{"compound": "Y7NbMo8F48", "space_group": "P-1", "method": "r2SCAN+U", "remark": "the magnetic order is undecided", "magnetic moment [Bohr magnetons per atom]": 0.06}
{"compound": "NiVF6", "space_group": "R-3", "method": "r2SCAN+rVV10", "magnetic moment [Bohr magnetons per atom]": 0.00}
{"compound": "ZrOsP", "space_group": "Pnma", "method": "DFT (r2SCAN)", "magnetic moment [Bohr magnetons per atom]": 0.00}
{"compound": "Sr3Si2", "space_group": "P43212", "method": "DFT (r2SCAN)", "magnetic moment [Bohr magnetons per atom]": 0.00}
{"compound": "Ni4CdSb12", "space_group": "Im-3", "method": "r2SCAN+rVV10", "magnetic moment [Bohr magnetons per atom]": 0.00}
{"compound": "TbIrSi", "space_group": "Pnma", "method": "DFT (r2SCAN)", "remark": "4f moments left out", "magnetic moment [Bohr magnetons per atom]": 0.00}
{"compound": "YAl2Si2", "space_group": "P-3m1", "method": "DFT (r2SCAN)", "magnetic moment [Bohr magnetons per atom]": 0.00}
{"compound": "CaPd2In7", "space_group": "I4/mmm", "method": "DFT (r2SCAN)", "magnetic moment [Bohr magnetons per atom]": 0.00}
{"compound": "Nb5Si3", "space_group": "P63/mcm", "method": "r2SCAN+rVV10", "magnetic moment [Bohr magnetons per atom]": 0.00}
{"compound": "Ti3Rh2", "space_group": "P4/mmm", "method": "DFT (r2SCAN)", "magnetic moment [Bohr magnetons per atom]": 0.00}
{"compound": "thoreaulite (SnTa2O6)", "method": "DFT (r2SCAN)", "magnetic moment [Bohr magnetons per atom]": 0.00}
{"compound": "AgCd2InS4", "space_group": "Cm", "method": "r2SCAN+rVV10", "magnetic moment [Bohr magnetons per atom]": 0.00}